compound	case	theory	remark	result
dried amorphous SiO2, with strained, exposed Si and 1.4 free OH per nm²	reaction GeCl4 → GeCl3* + Cl*, 1.45 nm² cell	r2SCAN+rVV10	one patch of a glass that a learned potential made; the slab has a lower form	interatomic distance across the newly formed Cl–Si bond in the relaxed product 2.05 angstrom; interatomic distance across the newly formed Ge–O bond in the relaxed product 1.76 angstrom
a-Si3N4 surface bearing 4.3 NH2 groups and 4.3 NH groups per nm²	reaction MoCl5 → MoCl5* (in which the surface's Si-N bond parts), slab cell with a surface area of 1.16 nm²	r2SCAN+rVV10	its edge-sharing tetrahedra may be unusually reactive; one patch of a glass that a learned potential made; the slab has a lower form	interatomic distance across the newly formed Cl–Si bond in the relaxed product 2.15 angstrom